BaAg2GeSi (I4mm)
functional: PET-OMat-S (machine-learned potential)
Voigt–Reuss–Hill shear modulus: 31.82 GPa
Young's modulus (Voigt–Reuss–Hill average): 80.50 GPa
elastic constant C11: 95.45 GPa
elastic constant C12: 28.37 GPa
elastic constant C13: 44.30 GPa
elastic constant C33: 89.63 GPa

Y3Co2Sn4 (P-6, #174)
functional: PET-OMat-S (machine-learned potential)
Voigt–Reuss–Hill shear modulus: 43.38 GPa
Young's modulus (Voigt–Reuss–Hill average): 110.6 GPa
elastic constant C11: 135.2 GPa
elastic constant C12: 52.55 GPa
elastic constant C13: 59.53 GPa
elastic constant C33: 123.1 GPa

W2MoSiC4 (P3m1, #156), P3m1-type order, 30% pairs of dissimilar atoms
functional: PET-MAD-S 1.6 (machine-learned potential)
Voigt–Reuss–Hill shear modulus: 44.12 GPa
Young's modulus (Voigt–Reuss–Hill average): 124.7 GPa
elastic constant C11: 317.3 GPa
elastic constant C12: 163.6 GPa
elastic constant C13: 184.1 GPa
elastic constant C33: 520.7 GPa

Sc4AgHg2In (R-3m, #166)
functional: PET-OMat-S (machine-learned potential)
Voigt–Reuss–Hill shear modulus: 30.98 GPa
Young's modulus (Voigt–Reuss–Hill average): 81.58 GPa
elastic constant C11: 129.7 GPa
elastic constant C12: 53.90 GPa
elastic constant C13: 40.69 GPa
elastic constant C33: 138.1 GPa

CrGaB2O6 (R-3)
functional: GGA-PBEsol
Voigt–Reuss–Hill shear modulus: 113.6 GPa
Young's modulus (Voigt–Reuss–Hill average): 288.0 GPa
elastic constant C11: 441.9 GPa
elastic constant C12: 150.7 GPa
elastic constant C13: 120.5 GPa
elastic constant C33: 263.8 GPa

AsFI2 (Cm, #8)
functional: rev-vdW-DF2
Voigt–Reuss–Hill shear modulus: 6.93 GPa
Young's modulus (Voigt–Reuss–Hill average): 17.30 GPa
ν (Hill average): 0.248

In2Al4As3Bi3 (P3m1, #156)
functional: r²SCAN
Voigt–Reuss–Hill shear modulus: 26.82 GPa
Young's modulus (Voigt–Reuss–Hill average): 68.60 GPa
elastic constant C11: 90.65 GPa
elastic constant C12: 34.33 GPa
elastic constant C13: 27.90 GPa
elastic constant C33: 104.1 GPa

Y4BSeS2 (Imma, #74), Imma-type order, 62% pairs of dissimilar atoms
functional: PET-MAD-S 1.6 (machine-learned potential)
Voigt–Reuss–Hill shear modulus: 48.98 GPa
Young's modulus (Voigt–Reuss–Hill average): 123.2 GPa
Γ-point frequency of the computational cell's topmost phonon branch: 324.4 cm⁻¹
E − E(Cmmm ordering): 124.8 meV atom⁻¹
ν (Hill average): 0.258
longitudinal sound velocity vl (polycrystalline): 5.546 km/s

PtCoNi14 (Amm2)
functional: EAM (force field)
Voigt–Reuss–Hill shear modulus: 75.42 GPa
Young's modulus (Voigt–Reuss–Hill average): 198.1 GPa
ν (Hill average): 0.313
longitudinal sound velocity vl (polycrystalline): 5.240 km/s
polycrystalline shear wave velocity: 2.733 km/s
Debye temperature derived from elastic moduli: 408.6 K

Sc2InS (R3m, #160)
functional: MACE-MPA-0 (machine-learned potential)
Voigt–Reuss–Hill shear modulus: 37.17 GPa
Young's modulus (Voigt–Reuss–Hill average): 94.05 GPa
elastic constant C11: 108.1 GPa
elastic constant C12: 44.89 GPa
elastic constant C13: 43.82 GPa
elastic constant C33: 119.9 GPa

Hf2CrZn (P4/mmm, #123), keeping the Ti2CrZn lattice
functional: MACE-MPA-0 (machine-learned potential)
Voigt–Reuss–Hill shear modulus: 57.94 GPa
Young's modulus (Voigt–Reuss–Hill average): 161.2 GPa
elastic constant C11: 332.3 GPa
elastic constant C12: 188.4 GPa
elastic constant C13: 230.2 GPa
elastic constant C33: 259.5 GPa

BiSeBr (P63mc)
functional: vdW-DF3-opt2
Voigt–Reuss–Hill shear modulus: 12.58 GPa
Young's modulus (Voigt–Reuss–Hill average): 32.04 GPa
elastic constant C11: 53.33 GPa
elastic constant C12: 20.79 GPa
elastic constant C13: 13.10 GPa

C7H6FN3O4S2 (P1, #1)
functional: r2SCAN+D3(BJ)
Voigt–Reuss–Hill shear modulus: 7.37 GPa
Young's modulus (Voigt–Reuss–Hill average): 18.99 GPa
ν (Hill average): 0.288

Sr2LuInTe4 (P2/m, #10)
functional: PET-OMat-S (machine-learned potential)
Voigt–Reuss–Hill shear modulus: 20.41 GPa
Young's modulus (Voigt–Reuss–Hill average): 50.55 GPa
ν (Hill average): 0.238
longitudinal sound velocity vl (polycrystalline): 3.213 km/s
polycrystalline shear wave velocity: 1.884 km/s
Debye temperature derived from elastic moduli: 189.7 K

Co5Ru2 (C2/m, #12)
functional: SevenNet-0 (machine-learned potential)
Voigt–Reuss–Hill shear modulus: 44.27 GPa
Young's modulus (Voigt–Reuss–Hill average): 124.4 GPa
ν (Hill average): 0.405
longitudinal sound velocity vl (polycrystalline): 5.213 km/s
polycrystalline shear wave velocity: 2.086 km/s
Debye temperature derived from elastic moduli: 310.9 K

YCu4Ga (Cmmm, #65)
functional: PET-OMat-S (machine-learned potential)
Voigt–Reuss–Hill shear modulus: 44.07 GPa
Young's modulus (Voigt–Reuss–Hill average): 115.5 GPa
ν (Hill average): 0.310
longitudinal sound velocity vl (polycrystalline): 4.642 km/s
polycrystalline shear wave velocity: 2.435 km/s
Debye temperature derived from elastic moduli: 326.1 K